DFT results

compound, system, method, remark, log10 of the rate constant of the reaction from the adsorbed state in s⁻¹ (250 °C), log10 of the reverse rate constant in s⁻¹ (250 °C), log10 of the reaction probability per collision (250 °C)
non-crystalline SiO2 with 4.1 surface OH groups per square nanometer, "reaction CCTBA → Co2(CO)5(C6H10)* + CO (CCTBA = dicobalt hexacarbonyl tert-butylacetylene), surface cell area 1.45 nm², p = 10 Pa", transition-state theory on ωB97M-V//r²SCAN+rVV10, "r2SCAN+rVV10 missed its lab check on sticking probabilities; an approximate top, which may be no true saddle; an unconfirmed saddle; its electronic state is in doubt; one patch of a glass that a learned potential made; the saddle may be that of another motion; the slab has a lower form; with estimated vibrations", 1.2, 10.4, -8.2